Computed values

| Crystal | Symmetry | System | Theory | Remark | Defect formation energy [eV] |
|---|---|---|---|---|---|
| monoclinic BaSe₃ | Pc, #7 | neutral selenium-site vacancy (site 1 of 3), selenium-rich, 32 atoms/cell | PBEsol | - | 0.6 |
| MnIrCoAl | F-43m | neutral Al vacancy, 32-atom cell, from the pure elements | HSE06 | doubtful: it includes the strain energy of another functional's geometry | 4.7 |
| In2PSb | P1 | neutral In-on-Sb antisite (site 1 of 2), 32-atom cell, from the pure elements | LDA | doubtful: it includes the strain energy of another functional's geometry | 1.4 |
| Th3N4 | R-3m | neutral N interstitial, 28-atom cell, N-rich | PBEsol | - | 1.7 |
| monoclinic Ba₉Ge₄O | C2/m, #12 | neutral germanium interstitial, 28 atoms per supercell, pure elements as reference | SCAN+rVV10 | doubtful: it includes the strain energy of another functional's geometry | -0.2 |
| trigonal SnSi₃ | P3m1, #156 | neutral silicon interstitial, silicon-rich, 48 atoms/cell | PET-OMAD-S (machine-learned potential) | - | 2.0 |
| cubic TiNbWAl | F4̄3m, #216 | neutral tungsten antisite on the titanium site, 32 atoms per supercell, pure elements as reference | HSE06 | doubtful: it includes the strain energy of another functional's geometry | 1.6 |
| tetragonal BaMg₂PtSi | I4mm, #107 | neutral silicon interstitial, 25 atoms per supercell, pure elements as reference | MACE-MPA-0 (machine-learned potential) | - | 1.0 |